Simulation summary

MgScInI$_6$ (magnesium scandium indium iodide) [P312, trigonal] / r²SCAN+rVV10 / electron effective mass 2.90 m_e
AgInHfTe3 [P21/m] / r²SCAN+rVV10 / electron effective mass 0.75 m_e
BaFe$_2$(P$_2$O$_7$)$_2$ [C2/c, monoclinic] / r²SCAN+U / electron effective mass 8.20 m_e
Cs$_2$LiRhBr$_6$ (cesium lithium rhodium bromide) [P-3m1, trigonal] / r²SCAN+rVV10 / electron effective mass 1.50 m_e
LiPaSnS₄ [Imma] / r²SCAN+rVV10 / electron effective mass 7.10 m_e
PrPmV$_2$O$_8$ (praseodymium promethium vanadium oxide) [I-4m2, tetragonal] / r2SCAN / electron effective mass 1.10 m_e
ordered LiInTe$_{1.5}$S$_{0.5}$ [C2, monoclinic] / r²SCAN+rVV10 / electron effective mass 0.28 m_e
PdC$_{10}$N$_2$H$_8$Cl$_4$ [P-1, triclinic] / r²SCAN+rVV10 / electron effective mass 10.00 m_e
Na$_3$LiZnRuO$_6$ [C2, monoclinic] / r2SCAN / electron effective mass 3.90 m_e
Rb3Na2Cl3F2 [I4/mmm] / r²SCAN+rVV10 / electron effective mass 0.47 m_e
MnB2O4 [P21/c] / r²SCAN+U / electron effective mass 7.80 m_e
SrErIO$_6$ [P-31c, trigonal] / r2SCAN / electron effective mass 0.71 m_e
KAcPdO3 [C2/m] / r2SCAN / electron effective mass 0.48 m_e
C$_4$H$_9$CaCl$_2$N$_3$O$_{11}$ [P-1, triclinic] / r²SCAN+rVV10 / electron effective mass 7.50 m_e
Cs3HoEr2Te6 [C2/m] / r²SCAN+rVV10 / electron effective mass 0.44 m_e
Sr12Bi4PN3 [Im-3m] / r²SCAN+rVV10 / electron effective mass 0.31 m_e
K2Sr3Br8 [C2/m] / r²SCAN+rVV10 / electron effective mass 0.41 m_e
FeTeS [Pmn2$_1$, orthorhombic] / r2SCAN / electron effective mass 1.20 m_e
La3O2F5 [Pnma] / r2SCAN / electron effective mass 40.00 m_e
Na$_5$CrBr$_8$ (sodium chromium bromide) [Cmmm, orthorhombic] / r²SCAN+U+rVV10 / electron effective mass 10.00 m_e
C$_{15}$H$_{11}$IO$_2$S [P-1, triclinic] / r²SCAN+rVV10 / electron effective mass 4.90 m_e
YPSe$_4$ [P2$_1$/c, monoclinic] / r²SCAN+rVV10 / electron effective mass 0.87 m_e
ordered CeOBr$_{0.5}$Cl$_{0.5}$ [P4mm, tetragonal] / r²SCAN+U / electron effective mass 1.90 m_e
Sr$_2$PuHfO$_6$ (strontium plutonium hafnium oxide) [C2/m, monoclinic] / r2SCAN / electron effective mass 6.30 m_e